compound; system; method; remark; isotropic part of the ⁸⁹Y hyperfine tensor [MHz]; anisotropic ⁸⁹Y hyperfine parameter b (A∥ = a + 2b) [MHz]
bixbyite yttria; Sb replacing Y (SbY), charge +1, spin 1/2, on the Y site with 6 O at a mean 2.28 Å, about C3 symmetry, nucleus: Y with 6 O at 2.23 to 2.40 Å, 3.52 Å from the atom with the most spin, mean of 3 alike; DD-PBE0 on HSE06 geometries; "this charge is never the stable one; the isotropic part lacks core polarization"; -1.89; -0.16
m-hafnia; Y-Cu pair (Y_Hf–Cuᵢ), charge +1, spin 1/2, about C1 symmetry, nucleus: Y with 7 O at 2.16 to 2.34 Å, part of the defect, 3.0 Å from the atom with the most spin; DD-PBE0 on HSE06 geometries; "hardly checked against measurements for such a metal; the isotropic part lacks core polarization"; 1.09; 0.05